Calculated properties

| formula | case | theory | remark | result |
|---|---|---|---|---|
| clean (100) surface of germanium with p(2×2) ordering of buckled dimers | surface Ge atom (bonded to 3 Ge, and to S of the adsorbate; 0.6 Å below the adsorbate-free surface's top heavy atom) beside intact adsorbed EtSH, areal coverage of 0.78 per square nanometer | r²SCAN+rVV10 | - | shortest bond length Ge-Ge 2.47 Å; longest bond length Ge-Ge 2.57 Å; bond length Ge-S (to the adsorbate) 2.45 Å |
| bare Mo(110) | reaction MoO2(acac)2 → C10H13MoO6* + H* (by C-H scission; MoO2(acac)2 = bis(acetylacetonato)dioxomolybdenum) at a full inhibitor layer of acetylacetone (enol) (bound by Hacac → C5H7O2* + ½ H2; 3.3 per nm²), less one molecule per cell,, 1.54 nm² cell, gas at 10 Pa | transition-state theory on rev-vdW-DF2//r²SCAN+rVV10 | not checked against measurements; assumes that the H is carried off; the inhibitors move aside, over an unknown barrier; with estimated vibrations | log10 of the net rate per site in s⁻¹, ignoring competing reactions (150 °C) 4.1; log10 of the net rate per site in s⁻¹, ignoring competing reactions (250 °C) 4.1; log10 of the net rate per site in s⁻¹, ignoring competing reactions (350 °C) 4.1 |
| amorphous Si3N4 with surface densities of 4.3 NH2 and 4.3 NH per nm² | HfCl4 adsorbed on a full inhibitor layer of benzoic acid (bound by PhCOOH + NH2* → C7H5O2* + NH3; 4.3 per nm²), surface cell area 1.16 nm², p = 10 Pa | transition-state theory on rev-vdW-DF2//r²SCAN+rVV10 | not checked against measurements; one patch of a glass that a learned potential made; the slab has a lower form; with estimated vibrations | log10 of the equilibrium fractional coverage by the intact molecule, ignoring reactions (250 °C) -10.2 |
| one Mn atom on suspended single-layer 1H-WSe2 with two vertically aligned Se vacancies, one per face | at the saddle point for penetration through the sheet | r²SCAN+rVV10 | - | distance from the sheet's mid-plane 0.00 Å; Bader charge of Mn 0.05 e; Hirshfeld moment of Mn 2.21 μB; net spin moment 1 μB; shortest Mn-W distance 2.15 Å; deformation energy of the sheet 3.56 eV |